Computed values

a shorted capacitor of polar (Pca21) HfO2 (001) between Ti-ended TiN(111) electrodes, 8 cation planes thick, rock-salt TiN strained to fit the film, abrupt single-domain model, polarization counted from cubic fluorite, with 1/2 O added and 1/2 H added for each outermost cation at its top interface, polarized away from the top interface by PBEsol on r²SCAN+rVV10 geometries (remark: not checked against measurements; includes any change in the interface's reconstruction) → hydroxylation energy of the stoichiometric interface relative to O<sub>2</sub> and H<sub>2</sub> at 0 K, uncorrected -5.67 eV per OH added
FE Hf<sub>0.5</sub>Zr<sub>0.5</sub>O<sub>2</sub>(111) (Pca2_1) between (111)-oriented iridium plates with no voltage across them, 6 cation planes thick, ordered alloy, fcc Ir strained to fit the film, abrupt single-domain model, polarization counted from cubic fluorite, with 1/2 O added and 1/2 H added for each outermost cation at its top interface, polarized away from the top interface by RPBE on r²SCAN+rVV10 geometries (remark: not checked against measurements; includes any change in the interface's reconstruction) → hydroxylation energy of the stoichiometric interface relative to O<sub>2</sub> and H<sub>2</sub> at 0 K, uncorrected -1.80 eV per OH added